DFT results

HSE06 on r2SCAN geometries predicts that an O atom (bonded to 1 In and 2 Zn; 3.44 Å from the defect) at interstitial H (charge -1; as H on metal; nearest metals Ga at 1.8 Å, In at 1.8 Å, Zn at 2.5 Å, In at 2.8 Å and Ga at 2.8 Å) in amorphous In-Ga-Zn-O (In:Ga:Zn = 4:2:3) (remark: such values missed their lab check; a learned potential made the glass; usually not the lowest form at this charge) has a C_Q(¹⁷O) of 4.76 MHz.
HSE06 on r2SCAN geometries predicts that an O atom (bonded to 3 In and 1 Zn at 2.10 to 2.46 Å) in amorphous In-Zn oxide (In:Zn = 5:1) (defect-free, quenched sample 2) (remark: such values missed their lab check; a learned potential made the glass) has a C_Q(¹⁷O) of 2.63 MHz.
r2SCAN with semicore states predicts that an O atom (bonded to 2 In and 1 Ga at 1.99 to 2.11 Å) in amorphous In-Ga-Zn-O (In:Ga:Zn = 2:1:2) (defect-free, melt-quenched sample 4) (remark: such values missed their lab check; a learned potential made the glass) has a C_Q(¹⁷O) of 5.91 MHz.
LAK on r2SCAN geometries gives an O atom (bonded to 1 Ga and 2 Zn at 1.80 to 2.03 Å) in amorphous Ga-Zn oxide (Ga:Zn = 1:1) (defect-free, quenched sample 2) (remark: such values missed their lab check; a learned potential made the glass) a C_Q(¹⁷O) of 4.61 MHz.